Simulation summary

r2SCAN+rVV10 predicts that rhombohedral SbTe₃ in R-3m has a cell volume per atom of 31.4 A^3/atom.
r2SCAN meta-GGA gives H in an interstitial position in orthorhombic LaCoAl₄ in Pmma a binding energy of a single interstitial H atom of -0.27 eV, a relaxation volume of one H interstitial of 2.3 Å^3 and a change in total cell magnetisation on addition of one hydrogen atom of 0.00 Bohr magnetons.
r2SCAN+rVV10 gives trigonal PdHf₂S₆ in P-3m1 a formation enthalpy of -1.28 eV per atom.
GGA-PBE gives CaLu3O2N2 in P4/mmm a calculated electronic band gap of 0.00 eV.
r2SCAN meta-GGA gives kyanite (Al₂SiO₅) a magnetic moment per atom of 0.00 μ_B/atom.
r2SCAN meta-GGA predicts that monoclinic Tl₂AlBS₄ in C2 has a formation enthalpy of -0.73 eV per atom.
r2SCAN meta-GGA gives rhombohedral CaNiF₆ in R-3 a formation enthalpy of -2.68 eV per atom.
r2SCAN+rVV10 gives tetragonal ThPtSi in I4₁md a formation enthalpy of -1.25 eV per atom.
r2SCAN+rVV10 gives wurtzite ZnO in P6₃mc a mass density of 5.77 g/cm³, a formation energy with respect to competing phases of -954 meV/atom and a cohesive energy Ec of 3.93 eV per atom. When it is measured, the density is 5.675 g/cm³ (wurtzite, 298 K, X-ray) and the cohesive energy is 728.18 kJ/mol (standard enthalpy of atomisation at 298 K).
RPBE predicts that the tetragonal ordered Na₀.₂Li₀.₈ (001) surface in I4/mmm has a DFT-RPBE NH₃ dissociation barrier starting from the gas-phase molecule of 0.69 eV, a ΔE‡(NH₃* dissociation, RPBE) of 1.19 eV, a RPBE energy of the NH₃ dissociation transition state relative to the gas-phase molecule and clean surface of 0.69 eV, a ΔE_ads of undissociated NH₃ at the RPBE level of -0.50 eV and a dissociative chemisorption energy of NH₃ with fragments on neighbouring sites at the RPBE level of -1.18 eV.
PET-MAD, on a structure that it relaxed and DFT didn't gives the hexagonal GdIr₅ (10-10) surface in P6/mmm a nitrogen adatom adsorption energy Ead predicted by an ML potential on its own relaxed structure of -0.41 eV, an oxygen adatom adsorption energy Ead predicted by an ML potential on its own relaxed structure of -0.94 eV and a MLIP adsorption energy difference (N minus O) at MLIP-optimized geometries of 0.53 eV.
r2SCAN+rVV10 predicts that orthorhombic K₃PtAs in Cmcm has a magnetic moment per atom of 0.00 μ_B/atom.
DFT-LDA gives Ba3AlSnF5 in R3m a mass density of 5.22 g/cm³.
r2SCAN+rVV10 predicts that orthorhombic RbLaPt₄ in Pmma has a magnetic moment per atom of 0.00 μ_B/atom.
r2SCAN+rVV10 predicts that orthorhombic SrCaPdO₃ in Imm2 has a magnetic moment per atom of 0.00 μ_B/atom.
r2SCAN meta-GGA predicts that the orthorhombic NiPtGe (210) surface in Pnma (without spin polarization) has a workfunction of 4.99 eV.